{"formula": "YSiTe3", "sg": "P-31m, #162", "xc": "r²SCAN+D3(BJ)", "volume [Å³/atom]": 33}
{"formula": "Rh5SrP2", "sg": "Immm, #71", "xc": "vdW-DF3-opt2", "volume [Å³/atom]": 16}
{"formula": "Ga5NP3As", "sg": "R3m", "xc": "r²SCAN+D3(BJ)", "volume [Å³/atom]": 19}
{"formula": "Sr2SiF8", "sg": "C2/m, #12", "xc": "PET-MAD-S 1.6 (machine-learned potential)", "volume [Å³/atom]": 14}
{"formula": "Zn2NI", "sg": "Pnma, #62", "xc": "r2SCAN", "volume [Å³/atom]": 20}
{"formula": "CuCaO2", "sg": "Cmmm, #65", "xc": "PBEsol", "volume [Å³/atom]": 12}
{"formula": "HfNb2IrO8", "sg": "Cmmm", "xc": "PBEsol", "volume [Å³/atom]": 12}
{"formula": "Al4InAsP4", "sg": "Imm2, #44", "xc": "PBEsol", "volume [Å³/atom]": 22}